compound & symmetry & method & remark & magnetic moment [μB per atom] \\
\hline
Nb3WSe8 & P6_3/mmc & vdW-DF-cx & - & 0.00 \\
Sn3VMo3SbO16 & Cmm2 & r²SCAN & - & 0.00 \\
Ti3Pt7Cu4 & Cmmm & r²SCAN & - & 0.00 \\
Hg10Zn6BeTcO18 & P1 & HSEsol & the magnetic order is undecided & 0.08 \\